With r²SCAN, we obtain for Re on amorphous SiO2 (remark: a learned potential made the glass) an effective work function of 4.22 eV, a work function of the parted electrode of 4.46 eV and a unrelaxed work of separation of 1.18 J/m².